Computed values

According to HSE03, Pt8SnGe in C2/m has a calculated E<sub>g</sub> of 0.00 eV. According to HSE12, BSiGeP in Cc has a calculated E<sub>g</sub> of 1.24 eV. At the HSE06 level, triclinic Sn<sub>3</sub>HfZn<sub>4</sub>O<sub>12</sub> in P-1, #2 shows a calculated E<sub>g</sub> of 3.59 eV. According to PBEsol, rhombohedral AgInSSe in R-3m, #166 (on the lattice of YAgSSe) has a calculated E<sub>g</sub> of 0.00 eV.